DFT results

With GGA-PBEsol, we obtain for Cd8 Se1 Te7 (P-42m, no. 111) (remark: doubtful) an average ε$_{∞}$ of 9.041, an average lattice thermal conductivity at room temperature of 4.696 W m-1 K-1, a κ$_{lat}$ ⊥ c at room temperature of 4.758 W m-1 K-1, a c-axis κ$_{lat}$ at room temperature of 4.572 W m-1 K-1, an orientation-averaged phonon thermal conductivity at room temperature for isotopically pure material of 4.750 W m-1 K-1 and a n$_{avg}$ (long-wavelength limit, mean over directions) of 3.007. Calculations on Cs1 Cu4 P3 (R-3m, no. 166) with MACE-MPA-0 (machine-learned potential) yield a bulk elastic modulus of 55 GPa. With HSE, we obtain for Al1 B1 In1 Sb3 (Cm, no. 8) an atomic volume of 27 Å³/atom. Calculations on Ga1 Pt2 Zn2 (P-3m1, no. 164) with HSE (remark: doubtful: it includes the strain energy of another functional's geometry) yield an E$_{f}$ of -0.6 eV atom⁻¹. With GGA-PBEsol, we obtain for Au4 Sb1 Sn1 (P4mm, no. 99) a near-Fermi-level density of states (DOS, window half-width ≈ 0.4 eV) of 0.326 states/eV per atom and a highest phonon frequency at q = 0 for the cell used in the calculation of 150.4 cm⁻¹. With HSE, we obtain for Ga4 Ge3 P4 Si1 (Cm, no. 8) an E$_{f}$ of -0.3 eV atom⁻¹. With G0W0+BSE, we obtain for MgGeO3 (R32) a BSE refractive index at 589 nm of 1.841. In the lab, MgGeO3 (phase not stated) shows a refractive index of 1.759 (at 589 nm, greatest principal value). With GGA-PBEsol, we obtain for Be4 O7 Se1 (F-43m, no. 216) a theoretical E$_{g}$ of 0.0 eV. Calculations on Al1 As1 P1 Sb1 (P-4m2, no. 115) with SCAN (remark: doubtful: it includes the strain energy of another functional's geometry) yield an E$_{f}$ of 0.0 eV atom⁻¹. Calculations on Ir1 Rh5 (P4/mmm, no. 123) with HSE12s+SOC yield a theoretical E$_{g}$ of 0.0 eV. Calculations on Al1 As1 P1 Sc1 (Cc, no. 9) with PET-OMat-S (machine-learned potential) yield an E$_{f}$ of -0.7 eV atom⁻¹. With TM, we obtain for Ti4TaWAl6 (C2/m) an E$_{f}$ of -0.3 eV atom⁻¹.